magnesium zinc selenide Mg$_{2}$Zn$_{3}$Se$_{5}$ in I$\bar{4}$m2, tetragonal
functional: r2SCAN meta-GGA
formation energy: -1.1 eV per atom